| crystal | functional | valence offset (film less substrate) [eV] | conduction offset (film less substrate) [eV] |
|---|---|---|---|
| P-3m1 SrMg2N2(10-11) on P3221 SiO2(10-10) | r²SCAN+rVV10 with HSE06 band edges | 2.73 | -2.19 |
| CaF₂(110)/HgCdTe₂(100) [zincblende (110)] heterojunction | r²SCAN+rVV10 with HSE06 band edges | -4.81 | 4.25 |
| LiOH(001)/orthorhombic BaTiO₃(100) heterojunction | r²SCAN+rVV10 with HSE06 band edges | -0.487 | 2.18 |
| LiH(100)/La₂Si₂O₇(001) heterojunction | r²SCAN+rVV10 with HSE06 band edges | 2.37 | -0.613 |
| I-42d CuInS2(103) on C2/m Ca3V2O8(201) | r²SCAN+rVV10 with HSE06 band edges | 3.00 | -0.818 |
| CeO₂(111)/CaMoO₄(112) heterojunction | r²SCAN+rVV10 with HSE06 band edges | 0.296 | -1.05 |
| ScPtSb(110)/LuNbO₄(110) heterojunction | r²SCAN+rVV10 with HSE06 band edges | 4.25 | -0.171 |
| ScAlN₂(010) [wurtzite (10-10)]/BaO₂(001) heterojunction | r²SCAN+rVV10 with HSE06 band edges | 1.13 | 1.49 |